DFT results

PET-OMat-S (machine-learned potential) gives GaAlN2 (P3m1) ((0001) in-plane biaxial strain of -2%) an energy relative to the unstrained cell of 12.67 meV/atom and a mean in-plane stress, positive in tension of -9.358 GPa. GGA-PBE predicts that Co2Ni2GeSi (P-6m2) has a volume of 11.3 Å³/atom. HSE06@PBE gives CdSbS2Br (C2/m) (ε_[100] = +1.5%, uniaxial) a calculated band gap of 2.29 eV. GGA-PBE gives YPt2PbP (P4/nmm) a calculated band gap of 0.00 eV.